Simulation summary

1. 3C-SiC, Fe$_\text{Si}$, most stable geometry for each charge state: DD-r2SCAN (remark: the spin is unsure; not checked against measurements) relaxation volume for q = +1, E$_{F}$ at the VBM 0.3 Å3, relaxation volume at charge +1, Fermi level at the bottom of the conduction band 0.0 Å3, (dE_f/dε_∥)_min over orientations, (001) biaxial strain, tension positive, q = +1, E$_{F}$ = E$_{VBM}$ -17 meV/%, largest (most positive) strain derivative of the formation energy among defect orientations, (001) biaxial tension, charge state +1, Fermi level at the valence band maximum 15 meV/%, dE_f/dε for uniaxial stress ∥ [110] (ε > 0 in tension, q = +1, E$_{F}$ = E$_{VBM}$, min. over orientations) -9 meV/%, max. dE_f/dε over orientations (uniaxial stress ∥ [110], tensile ε > 0, q = +1, E$_{F}$ = E$_{VBM}$) 8 meV/%
2. c-Si, nearest-neighbor H$_\text{i}$–Sb$_\text{Si}$ pair, most stable geometry for each charge state: r²SCAN (remark: the pair may not be bound) relaxation volume for q = +2, E$_{F}$ at the VBM 21.5 Å3, relaxation volume at charge +2, Fermi level at the bottom of the conduction band 15.8 Å3, (dE_f/dε_∥)_min over orientations, (001) biaxial strain, tension positive, q = +2, E$_{F}$ = E$_{VBM}$ -166 meV/%, largest (most positive) strain derivative of the formation energy among defect orientations, (001) biaxial tension, charge state +2, Fermi level at the valence band maximum -160 meV/%, dE_f/dε for uniaxial stress ∥ [110] (ε > 0 in tension, q = +2, E$_{F}$ = E$_{VBM}$, min. over orientations) -94 meV/%, max. dE_f/dε over orientations (uniaxial stress ∥ [110], tensile ε > 0, q = +2, E$_{F}$ = E$_{VBM}$) -62 meV/%
3. monoclinic Ga$_{2}$O$_{3}$, nearest-neighbor N$_\text{O}$–Mg$_\text{Ga}$ pair, most stable geometry for each charge state: r²SCAN (remark: not checked against measurements) relaxation volume for q = +3, E$_{F}$ at the VBM 11.2 Å3, relaxation volume at charge +3, Fermi level at the bottom of the conduction band 32.9 Å3
4. wurtzite AlN, Mn$_\text{i}$, most stable configuration on the diffusion path: HSE06 (remark: not checked against measurements) relaxation volume for q = +2, E$_{F}$ at the VBM 13.7 Å3, relaxation volume at charge +2, Fermi level at the bottom of the conduction band 27.7 Å3